* beta-silicon carbide, Zn interstitial (Zn<sub>i</sub>), charge +2, no free-carrier scattering, 1e20 defects/cm³: PBEsol (partly with r²SCAN force constants) + T-matrix and Boltzmann transport (remark: the same calculation in r2SCAN missed its lab check on dopants that give free carriers; the defect's scattering is probably a little low; may not be converged in the phonon mesh) κ<sub>ph</sub> at 300 K for a 20 nm phonon-boundary scattering length 27.2 W/(m·K), κ<sub>ph</sub> at 300 K for a 100 nm phonon-boundary scattering length 55.6 W/(m·K), κ<sub>ph</sub> at 300 K for a 1000 nm phonon-boundary scattering length 90.5 W/(m·K)